DFT results

ferroelectric LiTaO3 (R3c), Co on Li's site | r2SCAN with HSE06 band edges (remark: such peaks were too low in GaN; this method missed its lab check on levels) | vertical emission energy for radiative electron capture by the +3 state: 3.33 eV
ordered Sc$_{0.125}$Al$_{0.875}$N (Cm, no. 8), Ca at the Al position, chemically ordered alloy, 2a site, 4 N neighbors, mean bond length 1.91 Å | r2SCAN with HSE06 band edges + a polaron self-interaction correction (remark: such peaks were too low in GaN; this method missed its lab check on levels) | vertical emission energy for radiative electron capture by the 0 state: 3.30 eV
YAl$_3$N$_4$ (Cm, no. 8), Ce at the Al position, chemically ordered alloy, 2a site, 4 N neighbors, mean bond length 1.96 Å | r2SCAN with HSE06 band edges (remark: such peaks were too low in GaN; not checked against measurements) | emission peak energy for radiative hole capture in charge state 0: 1.42 eV
cubic lanthanum oxide (Ia-3, no. 206), Ag in an interstitial position | r2SCAN with HSE06 band edges (remark: a lower state may be missing; the carriers may be the host's own; such peaks were too low in GaN) | emission peak energy for radiative hole capture in charge state -1: 2.85 eV